First-principles data

Calculations on AlI3 [P2_1/c] with r2SCAN+rVV10 yield a density of 4.14 g/cm³, an energy above competing phases of -203 meV/atom and a cohesive energy of 2.76 eV/atom. Experiment gives it a density of 3.98 g/cm³ (288 to 298 K) and a cohesive energy of 2.46 eV per atom (heats of formation).